Computed values

formula	system	method	remark	electric quadrupole coupling constant C_Q of the O-17 nucleus [MHz]	quadrupolar asymmetry parameter ηQ
underdense amorphous InGaZnO4 of density 5.53 g/cm³	O atom (bonded to 1 In, 1 Ga and 2 Zn; 3.39 Å from the defect) at an O vacancy (charge 0; the missing O was bonded to 2 In and 1 Ga; nearest metals In at 1.5 Å, In at 2.0 Å, Ga at 2.9 Å, Ga at 3.2 Å and In at 3.2 Å)	DFT-r2SCAN	such values missed their lab check; a learned potential made the glass	2.71	0.80